copper(I) bromide-IV [P4/nmm, no. 129] by LDA => lowest optical phonon frequency at Γ (imaginary shown as negative) 66.04 cm-1